{"compound": "CoCl2", "system": "sheet", "method": "r2SCAN meta-GGA", "theoretical electronic band gap [eV]": 1.55}